compound, space group, case, theory, remark, result
bare Si₀.₅Ge₀.₅(100) slab with surface dimers buckled in a p(2 × 2) pattern, -, "F atom (in F5W; bonded to W; F-W 1.85 Å; one of 3 alike) of reacted WF6 (split into F5W (on Ge and Si) and F (on Si)), adsorption density 0.82 nm⁻²", PBEsol ΔSCF on r²SCAN+rVV10 geometries, "not checked against measurements; one random arrangement of the alloy; other products may be lower; less sure, as electrons probably drifted into a level that the hole pulls down", "E_B(F 1s) − E_B(F 1s, F bonded to W in WF₆ gas) -3.38 eV"
the aqueous cleavage of the Si-O bond of SiF3-OHf(OH)3 (a cluster model of a silicate of Hf) by water, -, "3 further explicit waters, in pure water, associative path", ωB97M-V/SMD//B3LYP-D4, "this method missed its lab check; includes the metal's uptake of water; the metal may hold too few waters; forms with a further bridge, which can be much lower, were left out", "reactant complex (RC) electronic energy relative to infinitely separated reactants -106.9 kJ mol⁻¹; E_el(TS1) − E_el(separated reactants) for Si–O bond formation with H transfer -86.5 kJ mol⁻¹; E_el(INT1, adduct) − E_el(separated reactants) -123.8 kJ mol⁻¹; electronic energy of the transition state involving 2 hydrogen transfers (TS2) referenced to the infinitely separated reactants -78.6 kJ mol⁻¹; ΔE_el(separated reactants → adduct IM2) -110.8 kJ mol⁻¹; electronic energy of TS3 (Si–O bond formation) relative to separated reactants -80.1 kJ mol⁻¹"
Al vacancy near the interface of Si₃N₄ on the polar faces of Al₀.₂₅Ga₀.₇₅N, -, "depth 5.8 Å into Al₀.₂₅Ga₀.₇₅N from interface 1 (metal-face Al₀.₂₅Ga₀.₇₅N(0001)/Si₃N₄ interface), bonded to 4 N", HSE06, one site in one model; not converged with the cell's size; this method missed its lab check, "Franck–Condon (vertical) charge transition level, -2 → -3, above the Al₀.₂₅Ga₀.₇₅N valence band edge 2.91 eV; E_relax after vertical transition (-2 → -3) 0.76 eV; Franck–Condon (vertical) charge transition level, -3 → -2, above the Al₀.₂₅Ga₀.₇₅N valence band edge 1.57 eV; E_relax after vertical transition (-3 → -2) 0.59 eV; offset ΔQ of the potential energy minima in the configuration coordinate diagram, -2/-3 1.7 amu^½ Å"
cubic tungsten nitride WN, "Pm3̄m, No. 221", "O bound to the N vacancy, O coordinated by 4 W, vacancy formation energy included, O referenced to O₂ gas and removed N to elemental N", PBEsol on rescaled r²SCAN geometries, not checked against measurements, solution energy without ZPE correction -2.01 eV; solution energy including r2SCAN zero-point energy -1.98 eV
the reaction Si2H6* → SiH3SiH2* + H* on Ru/Si-terminated CsCl-type RuSi(110) precovered with 6.2 CO per nm², -, 0.97 nm² cell, optB88-vdW//rev-vdW-DF2, the same calculation in rev-vdW-DF2 missed its lab check on clean surfaces' barriers; the saddle has no imaginary mode on a rigid slab; it binds differently on the clean surface; the top lies below the separated reactants or products, "transition-state destabilization relative to the clean surface, both energies referenced to the gas (positive = less stable) 1.51 eV"
clean (101) face of TiO₂ in the anatase structure, -, "surface Ti atom (bonded to 5 O, and to F of the adsorbate; 0.8 Å below the adsorbate-free surface's top heavy atom) beside reacted SiF4 (split into F3Si (on O and Ti) and F (on Ti)), adsorption density 0.86 nm⁻²", r²SCAN+rVV10, other products may be lower, min. Ti-O bond distance 1.81 Å; maximum bond distance r_max(Ti–O) 2.04 Å; bond length between surface Ti and adsorbate F 2.46 Å
amorphous In-Zn oxide (In:Zn = 5:1), -, "O atom (bonded to 2 In and 2 Zn; 2.72 Å from the defect) at an O vacancy holding one H (charge +1; as H on metal; the missing O was bonded to 2 In and 2 Zn; nearest metals Zn at 1.9 Å, In at 2.2 Å, In at 2.3 Å, Zn at 2.7 Å and In at 3.8 Å)", HSE06 on r²SCAN geometries, "such values missed their lab check; a learned potential made the glass; the sign means little, as η is near 1", ¹⁷O quadrupole coupling C_Q (eQV_zz/h) 0.98 MHz
ZrSiO4, I41/amd, "F on O's site next to La on Zr's site, charge -1, spin 1/2, about Cs symmetry, nucleus: La with 7 O at 2.31 to 2.48 Å and 1 F at 2.54 Å, part of the defect, 3.78 Å from the atom with the most spin", HSE06, hardly checked against measurements for such a metal; this charge is never the stable one; the isotropic part lacks core polarization, A_iso(¹³⁹La) -0.33 MHz; ¹³⁹La dipolar hyperfine term A_dip (A∥ = A_iso + 2A_dip) 0.25 MHz
bilayer of α-In2Se3-type In2Te3 (fourfold side down) on α-In2Se3-type In2Te3 (fourfold side up) in AcBbA AcCbA stacking, -, "stacking sequence read from the bottom up, capital letters denote anions", rev-vdW-DF2, not checked against measurements; sensitive to the choice of valence shells, energy relative to AcBbA BaAcB stacking 105.48 meV per unit cell; interlayer distance between facing atomic planes 4.155 Å
second intermediate in the aqueous cleavage of the Si-O bond of SiF3-OSi(OH)3 (a cluster model of SiO2) by water (helped by acetic acid), -, "3 further explicit waters, etchant at 1 mol/L, associative path; at this point: adduct", ωB97M-V/SMD//B3LYP-D4, -, WBI(Si–O_leaving) 0.56; IAO charge on the central Si atom 1.96 e; leaving-oxygen IAO charge -1.02 e
cubic BN, "F4̄3m, No. 216", "boron vacancy defect, N↑ − N↓ equivalent to 3 μB at q = 0 and 2 μB at q = -1", DD-r²SCAN, -, "generalized coordinate change ΔQ, charge states 0/-1 0.56 amu^½ Å; maximum atomic displacement between charge states 0 and -1 0.06 Å"
cleavage of the Ti–O bond by aqueous HF₂⁻ in the Ti(OH)₃-OTi(OH)₃ cluster model of TiO₂, -, "microsolvated with 1 extra explicit H₂O, c(etchant) = 1 mol L⁻¹, new group adds to the metal first", PBE0-D3(BJ)/SMD//B3LYP-D4, "this method missed its lab check; the metal has fewer neighbors than in many solids, so may react far more easily than its film; the metal may hold too few waters; with so few waters the barrier may be far off; ωB97M-V's barriers on metals are below measured ones; forms with a further bridge, which can be much lower, were left out", maximum Gibbs energy rise from the reactants or any minimum to a later transition state at 25 °C 51.0 kJ mol⁻¹; decadic logarithm of the Eyring–Polanyi rate per bond in s⁻¹ at 25 °C with etchant at 1 mol dm⁻³ 3.9
bare beta-Ga₂O₃(010), -, "ligand transfer O* + NbCl5 → O-NbCl4* + Cl*, which hands Cl to a top Ga atom (originally bonded to 3 O), periodic surface cell, 1.37 nm² in area", RPBE//r²SCAN+rVV10, "not checked against measurements; includes a rearrangement of the surface; the surface is metastable, as it has a lower form", E(product) − E(separated reactants) -2.20 eV
clean tantalum (110) surface, -, "ordered monolayer of the phosphonic acid C2H7O3P (R-PO(OH)2 → RPO3H* + ½ H2, R = ethyl), 3.72 molecules/nm², 2 per cell", rev-vdW-DF2, this kind of calculation missed its lab check, "molecular layer thickness, taken as the vertical distance from the uncoated surface's top atom to the layer's top atom, H not counted 5.0 Å"
reaction WCl₄(OH)(g) + e⁻ → WCl₃(OH)⁻(g) + Cl(g), -, -, CCSD(T)//ωB97X-D3(BJ), not checked against measurements, thermodynamic energy threshold E_thr at 0 K 1.02 eV
the second intermediate in the aqueous cleavage of the Si-N bond of SiF3-N(SiH3)2 (a cluster model of silicon nitride) by F⁻, -, "4 further explicit waters, etchant at 1 mol/L, associative path; at this point: adduct", ωB97M-V/SMD//B3LYP-D4, -, WBI(Si–N_leaving) 0.59; IAO charge on the central Si atom 1.93 e; leaving-nitrogen IAO charge -1.33 e; Wiberg index of the Si–O bond just formed 0.39
three-step RhCp(CO)2/O₃/H₂ thermal ALD process for Rh on Rh(100), -, "doses: 10 Pa for 2 s then 100 Pa for 10 s then 100 Pa for 10 s, with 5 s purges", a mean-field microkinetic model on RPBE//rev-vdW-DF2 (worse than guessing on published processes), "this model missed its lab check; the precursor already loosens a ligand as it lands; the model has no sink for the precursor's carbon, so any that stays limits growth; no sign that the precursor is stable; saturation is unsure, as dense layers rebuild the surface; near this end, the outcome rests on a by-product's vapour pressure, which is very unsure; near this end, etching may be this functional's error", "atomic layer deposition window, upper temperature (scanned 50–400 °C) 375 °C"
Y₂O₃ with an amorphous structure, -, "reaction Y-O + H2 → Y-H + H-O of one molecule with one Y-O bond, reacting bond 2.28 Å, picked for a low product, attacked Y CN(O) = 6, leaving O CN(Y) = 4, angles to the bond 89°/100°/134°", r²SCAN on r²SCAN+rVV10 geometries, not checked against measurements; a learned potential made the glass; the search is unsure in glasses with a metal, energy of the molecular precursor state relative to the gas-phase molecule plus the empty glass 0.37 eV
planar-constrained hexagonal h-AlN with 8.33% of the cations replaced by Mg and 8.33% by Ti, -, "lattice-matched in plane to wurtzite (0001), biaxially strained by -2%, one SQS supercell (Al₄₀Mg₄Ti₄N₄₈)", LDA, not checked against measurements, a 3.068 Å; c lattice parameter 4.452 Å
amorphous In-Ga-Zn oxide (In:Ga:Zn = 3:2:1), -, "O atom (neighbours Ga at 1.81 Å (which has 4 O), In at 2.14 Å (6 O), In at 2.21 Å (5 O); 3.12 Å from the defect) at an O vacancy (charge 0; the missing O was bonded to 1 In, 1 Ga and 2 Zn; nearest metals Ga at 1.7 Å, Zn at 2.0 Å, In at 2.4 Å, Zn at 2.5 Å and Ga at 3.2 Å), 1 eV broadening, energy scale calibrated to ZnO's measured peak", r²SCAN with a full core hole, not checked against measurements; a learned potential made the glass, "maximum cross-section σ_max of the 1st of 3 O K-edge absorption peaks 0.95 Mb; σ_peak (O K-edge, 2nd of 3 peaks) 0.86 Mb; peak absorption cross section σ_peak at the oxygen K edge (3rd peak out of 3) 0.44 Mb"
hydroxylated bixbyite In₂O₃(111) (3.4 bridging OH nm⁻²), -, "etch step *In + *OH + HF(g) + NH3(g) → *In-F + H2O(g) + NH3(g) (HF turning OH into H2O, with NH3 as the proton's relay), simulation box with 1.78 nm² in-plane area", RPBE//r²SCAN+rVV10, not checked against measurements; a better way to the gas may need less; a higher saddle may lie on the way; includes a rearrangement after desorption; the barrier may be largely the molecule's release from another site; the saddle covers only a later part of the step, "overall barrier height (greatest energy of any state above any preceding one, desorption steps included) 1.20 eV"
gas-phase reaction LaCp2(OtBu) → LaCp2 + OtBu, -, -, a collision-limit estimate on CCSD(T)//PBE0-D3(BJ), not checked against measurements; a large T1 diagnostic, upper limit of log10 k∞ (k∞ in s⁻¹) at 200 °C -34.9; upper limit of log10 k∞ (k∞ in s⁻¹) at 300 °C -25.3; upper limit of log10 k∞ (k∞ in s⁻¹) at 400 °C -18.7
Si–H bond cleavage in the silicon cluster model Si(SiH₃)₃-H by OH⁻ in aqueous solution, -, "6 additional explicit water molecules, 1 M etchant, associative mechanism", ωB97M-V/SMD//B3LYP-D4, this method missed its lab check; the change with temperature is unreliable, maximum Gibbs energy rise from the reactants or any minimum to a later transition state at 80 °C 88.1 kJ mol⁻¹; decadic logarithm of the Eyring–Polanyi rate per bond in s⁻¹ at 80 °C with etchant at 1 mol dm⁻³ -0.2
amorphous In-Ga-Zn oxide (In:Ga:Zn = 1:1:2), -, "O atom (bonded to 2 In and 1 Zn; 3.20 Å from the defect) at an O vacancy with one H 2.4 Å away (charge -1; as H on metal; the missing O was bonded to 1 In, 1 Ga and 2 Zn; the metals nearest to the vacant site are Zn at 1.5 Å, Zn at 1.6 Å, In at 2.0 Å, Ga at 3.0 Å and Ga at 3.6 Å)", LAK on r²SCAN geometries, "such values missed their lab check; a learned potential made the glass; it may ionize in a larger cell; metals trap two of the electrons, and in HSE06 such forms are almost never as stable as charge +1; includes a lasting rearrangement of the glass", ¹⁷O quadrupole coupling C_Q (eQV_zz/h) 6.13 MHz
In₂O₃ (Ia-3) doped with rhenium to 9.5×10²⁰ cm⁻³ (3.12% of the indium sites), -, "periodic supercell, dopant charge state q = 0, site next to 6 O, undoped r2SCAN cell parameters, site point group -3, SOC not included", TASK on r²SCAN geometries, not checked against measurements, "shift of the valence band maximum on doping, referenced to the host atomic cores -0.052 eV; unfolded weight at the valence band edge E_v 87 %; Re-projected weight of the valence-band edge 0.2 %; valence-band-edge spin splitting ΔE_v (minority − majority) 0.011 eV; energy shift of the bottom of the conduction band on doping, with the cores of the host atoms lined up -0.016 eV; spectral weight P_Km(k) of the conduction band edge state 99 %"
amorphous-state GaF₃, -, "reaction Ga(HCOO)2* + F* → Ga vacancy + GaF(HCOO)2(g) at a top Ga atom (originally bonded to 5 F), periodic surface cell, 1.39 nm² in area", HSE06-D3(BJ)//r²SCAN+rVV10, not checked against measurements; one site of one small amorphous model, desorption energy of the volatile etch product 2.90 eV
cubic C, "Fd3̄m, No. 227", "boron substitutional complexed with a single vacancy, N↑ − N↓ equivalent to 0 μB at q = +1 and 1 μB at q = 0", HSE06, such values missed their lab check, "ΔE_rel at q = +1, initial geometry q = 0 0.11 eV; mean number of phonons emitted (Huang–Rhys factor) on relaxing in charge state +1 from the charge 0 geometry 1.3; ħΩ (charge +1, +1/0 configuration coordinate) 87 meV; ΔE_rel at q = 0, initial geometry q = +1 0.11 eV; mean number of phonons emitted (Huang–Rhys factor) on relaxing in charge state 0 from the charge +1 geometry 1.3; ħΩ (charge 0, +1/0 configuration coordinate) 87 meV"
hydroxylated m-HfO₂(001) at a bridging OH coverage of 7.6 nm⁻², -, "C atom (in C9H17N2Zr; bonded to 3 H, N and Zr) of the adsorbed product of the step O-H* + ZrCp(NMe2)3 → O-Zr(C5H5)(NMe2)2* + HNMe2, adsorption density 0.95 nm⁻²", PBEsol ΔSCF on r²SCAN+rVV10 geometries, "its lab check passed, but had no case like this; the product may have lower forms", "C 1s binding energy (referenced to the vacuum level of the adsorbate-free surface, calibrated to one measured line) 290.93 eV"
non-crystalline Ga-Zn oxide of metal composition Ga:Zn = 1:1, -, "O atom (bonded to 4 Zn at 1.88 to 2.02 Å), defect-free, melt-quenched sample 5", LAK on r²SCAN geometries, such values missed their lab check; a learned potential made the glass, ¹⁷O quadrupole coupling C_Q (eQV_zz/h) 3.26 MHz
baddeleyite (ZrO₂), -, "substitutional lanthanum impurity at the zirconium site complexed with a hydrogen interstitial, charge +1, spin 1/2, about C1 symmetry, nucleus: Zr with 7 O at 2.03 to 2.45 Å, 2.06 Å from the atom with the most spin", HSE06, "a lower, rearranged state exists; the isotropic part lacks core polarization", "b(⁹¹Zr) (axial hf coupling, A∥ = a + 2b) 0.86 MHz"
oxygen vacancy near the a-La₂O₃/a-SiO₂ interface, -, "2.4 Å deep in the a-La₂O₃ layer measured from interface 1, bonded to 3 La", TASK, one site in one model; the glass itself may hold the carrier; the same calculation in HSE06 missed its lab check, thermodynamic transition level ε(0/-1) relative to the valence band maximum of amorphous La₂O₃ 3.92 eV
the gas-phase protolysis InF3 + HBr → InBrF2 + HF, -, -, ωB97X-D3(BJ), -, "length of the reacting In–F bond in the first reactant 1.92 Å; In–F Mayer bond order in the first reactant (reacting bond) 0.91; q(In) (Hirshfeld, reactant 1) 0.99 e; reacting H-Br bond distance in reactant 2 1.42 Å; Mayer's bond order for the reacting hydrogen-bromine bond in the second-listed reactant 0.99"